DFT results

C6 Ge2 Si3 Sn1 (space group P-62m, no. 189) by r2SCAN+rVV10 (remark: doubtful: the cell and its end members may not have kept one structure) -> energy of mixing from GeSiC2 and SnSiC2 in the P-6m2 structure -31.69 meV/atom
C6 Ge1 Si3 Sn2 (space group P-62m, no. 189) by LDA (remark: doubtful: the cell and its end members may not have kept one structure) -> energy of mixing from GeSiC2 and SnSiC2 in the P-6m2 structure -26.28 meV/atom